First-principles data

With HSE06, we obtain for Sr₂As₇I in P2₁/m a calculated minimum direct band gap of 1.75 eV. With HSE06, we obtain for Rb₄MgO₃ in P1̄ a calculated minimum direct band gap of 3.61 eV and a bandgap calculated with spin–orbit coupling (SOC) of 3.58 eV. With HSE06, we obtain for Na₂Sr₃(O₂)₄ in P1̄ a calculated minimum direct band gap of 5.11 eV, a bandgap calculated with spin–orbit coupling (SOC) of 5.03 eV, a D_calc of 3.92 g/cm3 and an energy above the lowest-energy combination of other phases of 37 meV/atom. Calculations on Ta₃SbO₉ in Pnma with HSE06 yield a calculated minimum direct band gap of 3.41 eV and a bandgap calculated with spin–orbit coupling (SOC) of 3.39 eV.